Calculated properties

At the PET-OMat-S (machine-learned potential) level, alpha-Mg2C3 ((001) plane strained biaxially by +1%) shows an atomic volume of 13.0 Å3/atom.
At the SOGGA11 level, MgScIn6 (P4/mmm, No. 123) shows a near-Fermi-level density of states (DOS, window half-width ≈ 0.2 eV) of 0.601 states/eV per atom.
At the HSE06 level, Nb2MoGe2 (P4/mbm, No. 127) shows a near-Fermi-level density of states (DOS, window half-width ≈ 0.2 eV) of 0.458 states/eV per atom, a polycrystalline shear modulus in the Voigt-Reuss-Hill approximation of 112.2 GPa, a Young's modulus (Voigt–Reuss–Hill average) of 285.3 GPa, a single-crystal elastic constant C11 of 352.3 GPa, a single-crystal elastic constant C12 of 154.1 GPa and a single-crystal elastic constant C13 of 144.8 GPa.
At the rVV10 level, C8H26Al2N4 (P-1) (+2% biaxial strain in the (001) plane, other dimensions held) shows a strain energy of 0.441 meV per atom and an average of the two in-plane principal stresses (tension taken as positive) of 0.461 GPa.
At the HSE06 level, Cr2P2O7 (P21/c) (on the lattice of Co2P2O7) shows a net spin moment of 0.73 μB per atom.
At the HSE06 level, Nb2TaIrO8 (Imm2, No. 44) (remark: doubtful: it includes the strain energy of another functional's geometry) shows a formation energy from the elements of -2.30 eV per atom.
According to r2SCAN, BeSiAs2 (Amm2) (remark: doubtful: the gap is so narrow that the bands may be inverted) has a harmonic mean of the directional hole effective masses of 0.315 m_e.
At the PET-OMat-S (machine-learned potential) level, LaAg2Pb2 (I4/mmm, No. 139) shows a formation energy from the elements of -0.22 eV per atom.
At the PET-MAD-S 1.6 (machine-learned potential) level, TlTaF6 (R-3m, No. 166) shows a lowest ω_opt(Γ) (< 0 if imaginary) of -73.72 cm^-1.
At the N12-SX level, C2ClNO (P-1, No. 2) (under 1.5 GPa) shows a theoretical electronic band gap of 4.86 eV.
At the r2SCAN+D3(BJ) level, Si2H6O2S (Cmcm, No. 63) shows a formation energy from the elements of -0.26 eV per atom.
According to PBEsol, NaLiZnO2 (P3m1, No. 156) (ε_[0001] = -1.2%, uniaxial) has a m_e* of 0.27 m_e.
At the HSE06@PBE level, Ge3SnHf2O9 (P4/mmm, No. 123) (under 1.5 GPa) shows a theoretical min. direct gap of 3.144 eV.
At the rev-vdW-DF2 level, Pt3Se4Te2 (Cm, No. 8) shows an atomic volume of 22.0 Å3/atom.
According to LAK, CsSrBiBr6 (P-31c) has a theoretical electronic band gap of 4.32 eV.
At the AM05 level, ZrTa2Fe3 (P4/mmm, No. 123) shows a near-Fermi-level density of states (DOS, window half-width ≈ 0.2 eV) of 0.814 states/eV per atom, a spin polarization near E_F of 56.37 % and a largest atomic spin magnetic moment of 0.803 Bohr magnetons.